Calculated properties

According to PBEsol, NbRu₃ (I4/mmm) (at the lattice parameters of NbAl₃) has a resistivity–mean free path product in the basal plane of 6.228 10⁻¹⁶ Ω m² and a ρ_0 × λ (∥ c) of 4.483 10⁻¹⁶ Ω m².

At the PBEsol level, AgCuAl₂ (I4̄m2) shows a resistivity–mean free path product in the basal plane of 7.641 10⁻¹⁶ Ω m² and a ρ_0 × λ (∥ c) of 9.103 10⁻¹⁶ Ω m².

According to PBEsol, La₂PtCuGe₂ (P6̄m2) has a resistivity–mean free path product in the basal plane of 15.33 10⁻¹⁶ Ω m², an isotropic Poisson ratio (VRH) of 0.326, a polycrystalline longitudinal sound velocity of 4.056 km s⁻¹, an aggregate shear-wave velocity V_S of 2.062 km s⁻¹ and a θ_D from the mean sound velocity of 245.8 K.

At the PBEsol level, LaCd₂ (P6/mmm) shows a resistivity–mean free path product in the basal plane of 19.06 10⁻¹⁶ Ω m² and a ρ_0 × λ (∥ c) of 7.894 10⁻¹⁶ Ω m².

According to r2SCAN, TaCu₂Al (P4/mmm) has a resistivity–mean free path product in the basal plane of 12.01 10⁻¹⁶ Ω m² and a ρ_0 × λ (∥ c) of 9.107 10⁻¹⁶ Ω m².

At the PBEsol level, TaWMoN3 (R3) shows a resistivity–mean free path product in the basal plane of 7.701 10⁻¹⁶ Ω m², a ρ_0 × λ (∥ c) of 6.522 10⁻¹⁶ Ω m², an isotropic Poisson ratio (VRH) of 0.274, a polycrystalline longitudinal sound velocity of 6.904 km s⁻¹, an aggregate shear-wave velocity V_S of 3.853 km s⁻¹ and a θ_D from the mean sound velocity of 589.0 K.

At the r2SCAN level, Sc₂NiAg (P4/mmm) shows a resistivity–mean free path product in the basal plane of 8.965 10⁻¹⁶ Ω m² and a ρ_0 × λ (∥ c) of 8.491 10⁻¹⁶ Ω m².

At the r²SCAN+D3(BJ)-ATM level, AgCd (P4/mmm) shows a resistivity–mean free path product in the basal plane of 8.814 10⁻¹⁶ Ω m² and a ρ_0 × λ (∥ c) of 8.938 10⁻¹⁶ Ω m².

At the r2SCAN level, CuZn₃ (I4/mmm) shows a resistivity–mean free path product in the basal plane of 8.672 10⁻¹⁶ Ω m² and a ρ_0 × λ (∥ c) of 9.035 10⁻¹⁶ Ω m².

At the r2SCAN level, BaMg (P4/mmm) shows a resistivity–mean free path product in the basal plane of 18.12 10⁻¹⁶ Ω m² and a ρ_0 × λ (∥ c) of 18.29 10⁻¹⁶ Ω m².

According to PBEsol, BaCuNiGa (R3m) (at the lattice parameters of BaIrNiGa) has a resistivity–mean free path product in the basal plane of 10.27 10⁻¹⁶ Ω m² and a ρ_0 × λ (∥ c) of 26.42 10⁻¹⁶ Ω m².

At the r2SCAN level, MgZr₂Al (I4/mmm) shows a resistivity–mean free path product in the basal plane of 9.035 10⁻¹⁶ Ω m² and a ρ_0 × λ (∥ c) of 24.30 10⁻¹⁶ Ω m².

At the PBEsol level, CaPt₃P (P4mm) shows a resistivity–mean free path product in the basal plane of 16.39 10⁻¹⁶ Ω m², a ρ_0 × λ (∥ c) of 8.627 10⁻¹⁶ Ω m², an isotropic Poisson ratio (VRH) of 0.324, a polycrystalline longitudinal sound velocity of 4.422 km s⁻¹, an aggregate shear-wave velocity V_S of 2.255 km s⁻¹ and a θ_D from the mean sound velocity of 291.6 K.

At the r2SCAN level, AuAg₃ (I4/mmm) shows a resistivity–mean free path product in the basal plane of 9.849 10⁻¹⁶ Ω m² and a ρ_0 × λ (∥ c) of 9.241 10⁻¹⁶ Ω m².

According to PBEsol, Zr₂AlN (R3̄m) (at the lattice parameters of Ti₂AlN) has a resistivity–mean free path product in the basal plane of 14.82 10⁻¹⁶ Ω m² and a ρ_0 × λ (∥ c) of 16.80 10⁻¹⁶ Ω m².

At the r2SCAN level, Pt2CuZn (I4/mmm) shows a resistivity–mean free path product in the basal plane of 9.159 10⁻¹⁶ Ω m² and a ρ_0 × λ (∥ c) of 8.812 10⁻¹⁶ Ω m².

At the PBEsol level, YZnCuSi₂ (I4̄m2) shows a resistivity–mean free path product in the basal plane of 20.30 10⁻¹⁶ Ω m², a ρ_0 × λ (∥ c) of 15.85 10⁻¹⁶ Ω m², an isotropic Poisson ratio (VRH) of 0.293, a polycrystalline longitudinal sound velocity of 5.684 km s⁻¹, an aggregate shear-wave velocity V_S of 3.074 km s⁻¹ and a θ_D from the mean sound velocity of 406.2 K.

At the r2SCAN level, WPd2Ag (P4/mmm) shows a resistivity–mean free path product in the basal plane of 9.140 10⁻¹⁶ Ω m² and a ρ_0 × λ (∥ c) of 11.05 10⁻¹⁶ Ω m².

At the r2SCAN level, Sc₂SiTe (R3m) (at the lattice parameters of Sc₂GeTe) shows a resistivity–mean free path product in the basal plane of 69.52 10⁻¹⁶ Ω m² and a ρ_0 × λ (∥ c) of 48.30 10⁻¹⁶ Ω m².

According to r2SCAN, Ru₃Ir (P6̄m2) has a resistivity–mean free path product in the basal plane of 5.095 10⁻¹⁶ Ω m², a ρ_0 × λ (∥ c) of 5.807 10⁻¹⁶ Ω m² and a relative total energy (P63/mmc phase taken as zero) of 25.39 meV/atom.

According to PBEsol, Zr₂Mg (I4/mmm) (at the lattice parameters of Zr₂Cd) has a resistivity–mean free path product in the basal plane of 12.01 10⁻¹⁶ Ω m².

At the PBEsol level, CaPdAgGa (R3m) (at the lattice parameters of CaPdCuGa) shows a resistivity–mean free path product in the basal plane of 8.225 10⁻¹⁶ Ω m² and a ρ_0 × λ (∥ c) of 19.73 10⁻¹⁶ Ω m².

At the PBEsol level, MgCdZn2 (I4/mmm) shows a resistivity–mean free path product in the basal plane of 8.227 10⁻¹⁶ Ω m², a ρ_0 × λ (∥ c) of 7.284 10⁻¹⁶ Ω m², an isotropic Poisson ratio (VRH) of 0.397, a polycrystalline longitudinal sound velocity of 3.548 km s⁻¹, an aggregate shear-wave velocity V_S of 1.468 km s⁻¹ and a θ_D from the mean sound velocity of 191.1 K.

According to PBEsol, CaTi₂Ir₂ (I4/mmm) has a resistivity–mean free path product in the basal plane of 16.80 10⁻¹⁶ Ω m², a ρ_0 × λ (∥ c) of 13.25 10⁻¹⁶ Ω m², an isotropic Poisson ratio (VRH) of 0.379, a polycrystalline longitudinal sound velocity of 4.531 km s⁻¹, an aggregate shear-wave velocity V_S of 1.998 km s⁻¹ and a θ_D from the mean sound velocity of 251.6 K.

At the PBEsol level, Ni2SnSb (P-6m2) shows a resistivity–mean free path product in the basal plane of 7.970 10⁻¹⁶ Ω m² and a ρ_0 × λ (∥ c) of 16.18 10⁻¹⁶ Ω m².

According to r2SCAN, Sc₂CuIn (P4/mmm) has a resistivity–mean free path product in the basal plane of 12.43 10⁻¹⁶ Ω m² and a ρ_0 × λ (∥ c) of 17.60 10⁻¹⁶ Ω m².

According to r2SCAN, Y₂ScCu (P4mm) has a resistivity–mean free path product in the basal plane of 10.00 10⁻¹⁶ Ω m² and a ρ_0 × λ (∥ c) of 25.86 10⁻¹⁶ Ω m².

According to PBEsol, BaIrNiAu (R3m) (at the lattice parameters of BaIrNiCu) has a resistivity–mean free path product in the basal plane of 17.02 10⁻¹⁶ Ω m² and a ρ_0 × λ (∥ c) of 65.16 10⁻¹⁶ Ω m².

According to PBEsol, YZr₂N₃ (P3̄m1) has a resistivity–mean free path product in the basal plane of 9.613 10⁻¹⁶ Ω m², a ρ_0 × λ (∥ c) of 13.45 10⁻¹⁶ Ω m², an isotropic Poisson ratio (VRH) of 0.227, a polycrystalline longitudinal sound velocity of 8.000 km s⁻¹, an aggregate shear-wave velocity V_S of 4.754 km s⁻¹ and a θ_D from the mean sound velocity of 675.7 K.

According to r2SCAN, Zn2C (P-3m1) has a resistivity–mean free path product in the basal plane of 9.700 10⁻¹⁶ Ω m² and a ρ_0 × λ (∥ c) of 12.34 10⁻¹⁶ Ω m².

According to PBEsol, IrRu (R3̄m) has a resistivity–mean free path product in the basal plane of 3.864 10⁻¹⁶ Ω m² and a ρ_0 × λ (∥ c) of 4.349 10⁻¹⁶ Ω m².

According to PBEsol, TiAgGa (P4/nmm) has a resistivity–mean free path product in the basal plane of 11.33 10⁻¹⁶ Ω m², a ρ_0 × λ (∥ c) of 21.57 10⁻¹⁶ Ω m², an isotropic Poisson ratio (VRH) of 0.352, a polycrystalline longitudinal sound velocity of 4.714 km s⁻¹, an aggregate shear-wave velocity V_S of 2.255 km s⁻¹ and a θ_D from the mean sound velocity of 299.8 K.